DFT results

Si(110), with one H on each top Si atom, after adsorbing 3.2 H per nm², removal of one surface atom as SiH4(g), 1.25 nm² cell by RPBE//r2SCAN+rVV10 (remark: not checked against measurements; a rebuilt layer, which a real surface needn't reach; an upper bound) -> E_rem, lowest value among the sites found, any ligands sourced from the surface 0.96 eV
isolated neutral Be–N atom pair, energies in the center-of-mass system, collision at zero impact parameter, lowest state found by scalar-relativistic MP2 (remark: not checked against measurements) -> closest-approach distance at 1 eV 1.140 Å, closest-approach distance at 3 eV 1.058 Å, closest-approach distance at 10 eV 0.917 Å, closest-approach distance at 30 eV 0.735 Å, closest-approach distance at 100 eV 0.4741 Å, closest-approach distance at 300 eV 0.3051 Å
tetragonal (P42/nmc) HfO2 with uncompensated vacancies on 3.12% of the O sites, clamped to the polar phase's (111) plane at +2% biaxial strain, in its own lowest orientation, Hf32O62 cell by PBEsol (remark: not checked against measurements; the tetragonal cell is distorted, and is tetragonal only on average) -> ⟨ε∞⟩ 5.54
RuOF on B-precovered Ru(0001) (23.6 B/nm²), slab cell with a surface area of 1.02 nm² by rev-vdW-DF2 (remark: a pose with a barely broken bond is lower; an adsorbed state may be short-lived; the layer has a lower arrangement that the search missed; the search may have missed a lower arrangement of the layer) -> sum of net atomic Bader charges over the adsorbate -2.07 e, work function change upon adsorption, ΔΦ -0.18 eV, ω_max of the adsorbate (harmonic) 714 cm⁻¹